Simulation summary

Crystal; Symmetry; System; Theory; Remark; Calculated direct gap E_g,dir [eV]; lab value
Pb3TeO4I2; Amm2; (010) surface, 11.4 Å film; HSE06; -; 3.016; -
ordered Ga0.8Al0.2Sb; No. 82; (100) facet, 4.8 Å thin film; HSE06; -; 0.428; Ga0.8Al0.2Sb (alloy, F-43m): band gap 0.94 eV (300 K, cast ingot, p-type 8.6e17 to 2.8e18 cm-3, optical)
ZnPbF6; R-3; (10-10) surface, 7.6 Å film; sX-LDA; -; 2.308; -
ordered RbCl0.8I0.2; No. 12; (100) facet, 6.8 Å thin film; GW (G0W0 from PBE); doubtful; 6.192; -
NbAsO5 (niobium oxide arsenate); No. 85; (100) facet, 13.2 Å thin film; optB86b-vdW; -; 2.706; -
GaAl2P3; No. 36; (010) facet, 10.0 Å thin film; HISS+SOC; -; 2.853; -
RbAgH2Br4; No. 23; (100) facet, 9.2 Å thin film; HISS; -; 4.047; -
ZrGe2O6; No. 162; -; HSE06; -; 5.535; -
Cs5AgBr4; I4/mmm; (110) surface, 3.6 Å film; PBEsol+D3; -; 2.443; -
LiCl2; P-1; (100) surface, 10.5 Å film; HISS; -; 5.112; -
zinc metasilicate ilmenite; -; (11-20) facet, 7.1 Å thin film; optB88-vdW; -; 3.041; -
BaPdTe; -; (110) thin film, around 11 Å in thickness, indices relative to the ordered structure's axes, outermost Ba exchanged for Ca; HISS; -; 1.376; -
ordered BaSe0.5Te0.5; No. 166; (11-20) facet, 14.3 Å thin film; HSE06; -; 2.399; -
Pb2CdSe2Te; No. 71; (010) facet, 6.1 Å thin film; HSE06; -; 1.196; -
Sr2ScBiO6; R-3; (11-20) surface, 11.6 Å film; HSEsol; -; 2.857; -
Cs2HgSnTe4; No. 121; -; PBEsol; -; 1.062; -